DFT results

With DFT (PBE), we obtain for neutral interstitial Cu in hexagonal SiO2 (No. 182) (36 atoms per supercell) a largest shift of a host atom of 0.346 Å.